DFT results

Crystal	Case	Method	Remark	Outward kinetic energy left to the F once it has escaped (estimated after a recoil of 8.796 eV) [eV]	Outward kinetic energy left to the F once it has escaped (estimated after a recoil of 10.7 eV) [eV]
m-HfO2(-111) bearing 2.3 nm⁻² terminal and 2.3 nm⁻² bridging OH, then with F substituted for OH at 3.1 nm⁻²	recoil ejection of F from the surface, momentum imparted along the outward normal to F lying 1.11 Å below the uppermost atom and held to the surface by 2 F-Hf bonds, 1.31 nm² surface cell at 0 K	r2SCAN molecular dynamics	not checked against measurements	0.56	2.49